At the GGA-PBEsol level, a neutral C interstitial in Fe13Si3 (Pm-3m) (32-atom cell) shows an average DOS within approximately ±0.4 eV of the Fermi level of 0.852 states/eV per atom, a spin polarization P close to the Fermi level of 12.84 %, a net spin magnetic moment per cell of 44.47 μB and a highest spin moment of any atom of 2.533 μB.